{"formula": "amorphous InGaZnO₄", "case": "Ga atom (bonded to 4 O; 2.81 Å from the defect) at interstitial H (charge +1; as a hydroxyl; nearest metals Zn at 2.3 Å, Zn at 2.6 Å, Zn at 2.6 Å, Zn at 2.7 Å and Ga at 2.8 Å)", "xc": "r²SCAN", "remark": "such values missed their lab check; a learned potential made the glass", "quadrupole coupling C_Q of ⁷¹Ga [MHz]": 10.0, "field-gradient asymmetry η": 0.58}
{"formula": "amorphous In-Ga-Zn oxide (In:Ga:Zn = 1:3:2)", "case": "Ga atom (bonded to 3 O and 1 H; to 4 O without the defect; 1.72 Å from the defect) at an O vacancy holding one H (charge +1; as H on metal; the missing O was bonded to 2 Ga and 1 Zn; nearest metals Ga at 2.0 Å, Ga at 2.0 Å, Zn at 2.9 Å, Ga at 3.2 Å and Ga at 3.3 Å)", "xc": "r²SCAN", "remark": "such values missed their lab check; a learned potential made the glass", "quadrupole coupling C_Q of ⁷¹Ga [MHz]": 23.9, "field-gradient asymmetry η": 0.22}